First-principles data

hexagonal Y3RhPd2Sn3(10-10) surface in P-62m, 19.5 Å slab by PET-OMat-S (machine-learned potential) -> γ_surf 1.1 J m-2
monoclinic In7GaS8 in Cm by rev-vdW-DF2 -> orientationally averaged effective hole mass (harmonic average) 0.219 mₑ, excess enthalpy over a mechanical mixture of P63/mmc GaS and P63/mmc InS 9.693 meV/atom